{"formula": "TbPtGe", "sg": "Pnma", "xc": "r2SCAN", "ε″ (interband, 3 eV)": 12, "ε″ (interband, 5 eV)": 10}